First-principles data

Crystal, Symmetry, Case, Theory, Energy of substitution [eV]
monoclinic ordered Ge₀.₃Si₀.₇, "Cm, No. 8", "point defect Sb_{Ge} (site 2 of 2), 1 in 9", SevenNet-l3i5 (machine-learned potential), 0.9